Calculated properties

At the r²SCAN on HSE06 geometries level, the (Se_Si–Sn_Si) defect complex in diamond cubic Si (charge +1, spin 1/2, about C3v symmetry) (remark: probably depends on the cell's size) shows a total net spin on selenium atoms of 0.02 electrons, a total net spin on silicon atoms of 0.92 electrons and a total net spin on tin atoms of 0.06 electrons.